[DFT (r2SCAN)] NaBa4Ga2B8O18Br3 in P42nm, No. 102: mean Bader basin volume (Na) = 10.2 Å³, mean Bader basin volume (Ba) = 24.9 Å³, mean Bader basin volume (Ga) = 8.8 Å³, mean Bader basin volume (B) = 1.4 Å³, mean Bader basin volume (O) = 15.0 Å³, mean Bader basin volume (Br) = 36.4 Å³
[DFT (r2SCAN)] LaNiPdSnAs in P4/nmm: mean Bader basin volume (La) = 21.8 Å³, mean Bader basin volume (Ni) = 13.9 Å³, mean Bader basin volume (Pd) = 21.3 Å³, mean Bader basin volume (Sn) = 22.7 Å³, mean Bader basin volume (As) = 19.7 Å³
[DFT (r2SCAN)] Nb5AlSn2 in I4/mcm, No. 140: mean Bader basin volume (Nb) = 17.5 Å³, mean Bader basin volume (Al) = 14.8 Å³, mean Bader basin volume (Sn) = 22.7 Å³
[DFT (r2SCAN)] CaLu2O4 in Fd-3m, No. 227: mean Bader basin volume (Ca) = 14.0 Å³, mean Bader basin volume (Lu) = 11.9 Å³, mean Bader basin volume (O) = 16.7 Å³
[DFT (r2SCAN)] sodium hexafluoroplatinate in P321, No. 150: mean Bader basin volume (Na) = 8.3 Å³, mean Bader basin volume (Pt) = 12.3 Å³, mean Bader basin volume (F) = 16.2 Å³
[DFT (r2SCAN)] Ca3ZnGa2 in Cmmm, No. 65: mean Bader basin volume (Ca) = 15.0 Å³, mean Bader basin volume (Zn) = 31.9 Å³, mean Bader basin volume (Ga) = 34.5 Å³
[DFT (r2SCAN)] Y2Rh3Ga5 in Ibam: mean Bader basin volume (Y) = 15.5 Å³, mean Bader basin volume (Rh) = 21.0 Å³, mean Bader basin volume (Ga) = 16.4 Å³
[DFT (r2SCAN)] CaRh2Ga9 in P6/mmm, No. 191: mean Bader basin volume (Ca) = 16.1 Å³, mean Bader basin volume (Rh) = 18.5 Å³, mean Bader basin volume (Ga) = 18.1 Å³
[DFT (r2SCAN)] BaSi6 in Cmcm, No. 63: mean Bader basin volume (Ba) = 24.2 Å³, mean Bader basin volume (Si) = 19.4 Å³
[DFT (r2SCAN)] BaMgInGa2 in I-4m2, No. 119: mean Bader basin volume (Ba) = 27.9 Å³, mean Bader basin volume (Mg) = 8.7 Å³, mean Bader basin volume (In) = 29.6 Å³, mean Bader basin volume (Ga) = 30.4 Å³
[DFT (r2SCAN)] CrRh8Pt2 in C2/m, No. 12: mean Bader basin volume (Cr) = 9.4 Å³, mean Bader basin volume (Rh) = 14.0 Å³, mean Bader basin volume (Pt) = 15.8 Å³
[DFT (r2SCAN)] VCr2 in Cmcm, No. 63: mean Bader basin volume (V) = 11.6 Å³, mean Bader basin volume (Cr) = 13.4 Å³